(100) B27-TiB surface, slab: large by DFT (r2SCAN) -> CO adsorption energy using the regularized-restored SCAN (r²SCAN) functional -3.44 eV
rhombohedral As₃Se₄ (R3̄m, #166) by r²SCAN+rVV10 -> V/N 23 Å3/atom
wolframite-type TaScO₄, phosphorus replacing oxygen by r²SCAN, against HSE06's band edges -> defect luminescence band maximum 2.25 eV, classical energy barrier to non-radiative capture at the defect 1.31 eV
Mg3InGaO6 (R3m) by HSE06 with spin-orbit coupling -> Eg,dir − Eg (HSE06+SOC) 0.09 eV, HSE06 band gap reduction due to spin-orbit coupling 0.00 eV
Mg8Sc15VO32 (R-3m) by PBE0 -> theoretical density 3.59 g/cm^3, decomposition energy ΔEd (compound minus competing phases) 38 meV per atom
tetragonal Sn₂BeMgP₄ (I4̄, #82) by the study of doping limits (r²SCAN+rVV10, against HSE06's band edges) -> n-type dopability limit below the conduction-band minimum (CBM) 0.266 eV, Fermi-level limit for hole doping, measured upward from the top of the valence band 0.60 eV
monoclinic Sn₄CdPb₁₁Te₁₆ (Cm, #8), non-spin-polarized by HSEsol -> V/N 32 Å3/atom
tetragonal ZnMgSi₂As₄ (I4̄, #82), ruthenium replacing silicon by the study of a defect (r²SCAN, against HSE06's band edges) -> ΔHf of the defect at EF = E_VBM + Eg/2 in its most favorable growth limit 2.29 eV, E_form (lowest-energy defect site, midgap EF, growth conditions favouring the defect) 2.29 eV
(010) orthorhombic Zn₇Ni₅Ho surface (Imm2, #44), non-spin-polarized by DFT (r2SCAN) -> surface energy per unit area 1.5 J/m²
monoclinic Pt₄SrAs₆ (C2/c, #15) by DFT (r2SCAN) -> E_form -0.8 eV per atom
hexagonal Zn₃Au (P6₃/mmc, #194) by DFT (r2SCAN) -> E_form -0.2 eV per atom; vs measured: Zn3Au (Pm-3n): formation enthalpy -93.8 kJ/mol (298 K)
IrCd7In16Ge8As32 (Fmm2) by r²SCAN+rVV10 -> net magnetic moment μ 0.0 μB/atom
monoclinic La₂WO₁₀Te₂ (C2/c, #15) by r²SCAN+rVV10 -> modulus of rigidity (G) 42 GPa, modulus of elasticity 110 GPa
monoclinic Hg₂Mg₃Se₅ (C2, #5) by r²SCAN+rVV10 -> modulus of rigidity (G) 15 GPa, modulus of elasticity 41 GPa
(120) orthorhombic In₂MgGeN₄ surface (Pmn2₁, #31) by DFT (r2SCAN) -> surface energy per unit area 1.7 J/m²
monoclinic CdCu₂GeSe₂S₂ (C2, #5) by the study of doping limits (r²SCAN, against HSE06's band edges) -> n-type dopability limit below the conduction-band minimum (CBM) 0.412 eV, Fermi-level limit for hole doping, measured upward from the top of the valence band 0.07 eV
pirquitasite (SnZnAg₂S₄) (I4̄, #82), (101) slab by DFT (r2SCAN) (remark: may be polar) -> surface energy per unit area 0.4 J/m²
monoclinic Li₂SnO₆H₆ (P2₁/c, #14) by hybrid DFT (HSE06) -> E_form -1.4 eV per atom
tetragonal Mo₂YNaO₈ (I4̄, #82) by DFT (r2SCAN) -> calculated Eg 3.6 eV
(101) orthorhombic ZrLa₂O₅ surface (Pnma, #62) by DFT (r2SCAN) -> surface energy per unit area 1.0 J/m²
Mg3V2O8 (R-3m) by DFT (r2SCAN) -> theoretical density 3.53 g/cm^3, decomposition energy ΔEd (compound minus competing phases) 19 meV per atom, cohesive energy 5.68 eV per atom; vs measured: Mg3V2O8 (orthorhombic, Cmce): density 3.473 g/cm³ (calculated crystallographic density)
monoclinic Mg₆Se₅S (C2/m, #12), iron replacing magnesium by the study of a defect in HSE06 (with r²SCAN's lattice and size correction) -> donor level below the CBM (HSE06) 2.30 eV, HSE06 ionization energy of the deepest defect level, measured from the nearer band edge 0.48 eV
orthorhombic RhNi₃Sc₄ (Pmmm, #47) by DFT (r2SCAN) -> calculated Eg 0.0 eV
AgTaO3 (R-3c), interstitial Cu by DFT (r2SCAN) (remark: may include the filling of a band) -> binding energy (BE) of one additional Cu atom -2.80 eV